Calculated properties

Q: What does HSE06 with spin-orbit coupling give for Sb4Te2S in #166?
A: The HSE06 band gap including spin–orbit coupling is 0.18 eV and the signed inversion gap at the HSE06 level (positive if normal, negative if inverted) is -0.90 eV.

Task: estimate the HSE06, on the structure from r²SCAN+U result for KBaGdMo3O12 in C2.
Answer: optical permittivity ε_opt 3.40

Q: What does HSE06 give for MoHfN2 in #194?
A: The formation energy per atom is -0.73 eV atom⁻¹.

Task: estimate the r²SCAN result for NiIr2 in Pnma.
Answer: modulus of elasticity in shear 152 GPa and elastic modulus 390 GPa

Q: What does r²SCAN+U give for Mn2SrBaO6(11-20) in #194?
A: The surface formation energy is 1.24 J m⁻².

Task: estimate the r²SCAN+rVV10 result for In4Pd(111) in #125.
Answer: surface formation energy 0.72 J m⁻²

Q: What does Boltzmann equation in r²SCAN give for Zr(SO4)2 in Pnma?
A: The off-diagonal share of the lattice thermal conductivity at 300 K from r2SCAN Boltzmann transport is 45.89 %, the ratio of the largest to the smallest principal lattice thermal conductivity at 300 K calculated with r2SCAN is 1.23, the smallest principal value of the lattice thermal conductivity tensor at 300 K calculated with the r²SCAN functional is 1.21 W m⁻¹ K⁻¹, the average frequency-normalised phonon broadening at 300 K at the r2SCAN level is 6.5 % and the r2SCAN BTE lattice thermal conductivity at 300 K, averaged over x, y and z is 1.32 W m⁻¹ K⁻¹.

Task: estimate the r²SCAN+rVV10 result for NbTaS4 in #6.
Answer: theoretical lowest direct bandgap 0.30 eV

Task: estimate the r²SCAN result for Pt6MnZr in #123.
Answer: Ep,mid/Ep,max of the three principal plasma energies 1, solar absorptivity of a planar surface 41 %, daylight transmittance at a film thickness of 10 nm 13 %, plasmonic figure of merit −ε′/ε″ at 633 nm 0.00, spectral reflectance at 633 nm 58 % and difference in %R between polarizations (λ = 633 nm) 1 points

Q: What does HSE06 give for orthorhombic perovskite neodymium scandate?
A: The lattice thermal conductivity along the most conductive direction at 300 K from the Boltzmann transport equation with HSE06 is 5.52 W m⁻¹ K⁻¹.

Task: estimate the an optimally tuned hybrid with spin-orbit coupling result for NaInC2O6 in #148.
Answer: theoretical bandgap energy 7.28 eV

Q: What does PBEsol give for AlTaO4 (aluminum tantalate) in #12?
A: The formation energy per atom is -2.99 eV atom⁻¹.

Q: What does r²SCAN give for PtZr2Si2(10-1) in #12?
A: The work function φ is 3.86 eV.

Q: What does vdW-DF-cx give for ZnSrBa in #129?
A: The formation energy per atom is -0.15 eV atom⁻¹.

Task: estimate the r²SCAN result for CoNdSi in #129 (spin polarization neglected).
Answer: cell volume per atom 19.5 Å^3/atom

Q: What does r²SCAN give for the (150) surface of LaNiIn4 in Cmcm (no spin)?
A: The work function φ is 3.86 eV.

Task: estimate the r²SCAN result for RuLaSi3 in #107.
Answer: modulus of elasticity in shear 66 GPa and elastic modulus 167 GPa

Task: estimate the r²SCAN+rVV10 result for Ba4GeAs4 in P-43n.
Answer: phonon thermal conductivity κph in the direction where it is highest, from the Boltzmann equation with r2SCAN at 300 K 1.38 W m⁻¹ K⁻¹

Q: What does r²SCAN+rVV10 give for GaGe2Sb in #122?
A: The κ-weighted median phonon MFP (r2SCAN, BTE, 300 K) is 230.8 nm, the fractional four-phonon contribution to the inverse lifetime of heat-carrying phonons at 300 K from Boltzmann transport theory at the r2SCAN level is 9.4 % and the relative increase in κph at T = 300 K with all elements monoisotopic (r²SCAN including dispersion forces) is 3.84 %.

Task: estimate the r²SCAN+DMFT at 600 K with a fixed double counting result for Sn4Mn6SmGe2 in #191.
Answer: relative change in ρ at one-tenth of the assumed scattering rate 1 %, thermoelectric power factor S²σ of the paramagnetic phase at 600 K from DMFT 0.1 μW/(cm K²) and paramagnetic DMFT electronic thermal conductivity at 600 K 6.4 W m⁻¹ K⁻¹

Task: estimate the HSE06 result for zincblende magnesium telluride (temperature: 300).
Answer: HSE06 lattice thermal conductivity κ_lat in the c direction at 300 K from the phonon Boltzmann equation 17.63 W m⁻¹ K⁻¹

Task: estimate the r²SCAN result for antifluorite magnesium stannide(110) in #225.
Answer: surface formation energy 0.66 J m⁻²

Task: estimate the r²SCAN result for Al5Co6Si in #65.
Answer: density 6.39 g/cc, energy relative to the most stable decomposition products -7 meV per atom, cohesive energy 4.79 eV atom⁻¹ and density of states at the Fermi level 0.23 per eV per atom

Q: What does r²SCAN give for Al2Ca3Sb4(100) in #58?
A: The valence band maximum below the vacuum level is 3.68 eV.

Task: estimate the r²SCAN result for MoLa6O12 in #148.
Answer: phonon thermal conductivity κph in the direction where it is highest, from the Boltzmann equation with r2SCAN at 300 K 3.50 W m⁻¹ K⁻¹

Q: What does r²SCAN give for HgRb2AsBr6 in #225?
A: The formation energy per atom is -1.06 eV atom⁻¹.

Task: estimate the r²SCAN result for Heusler InNi2Sc.
Answer: electrical resistivity at 300 K 14.4 μΩ cm

Task: estimate the r²SCAN result for ZnBa3O4 in #167.
Answer: cell volume per atom 18.6 Å^3/atom

Q: What does r²SCAN give for Mo4InO6 in #127?
A: The modulus of elasticity in shear is 72 GPa and the elastic modulus is 189 GPa.

Q: What does HSE06+D3 give for CuAsS2 in #62?
A: The cell volume per atom is 18.0 Å^3/atom.

Q: What does AMSET (on r²SCAN's bands) give for Na2ZnO2 in P21/c?
A: The μe in the photodiode is 74.7 cm²/(V s) and the μh (photodiode) is 2.6 cm²/(V s).

Task: estimate the HSE06 result for Ti2PbO6 in #162.
Answer: formation energy per atom -2.36 eV atom⁻¹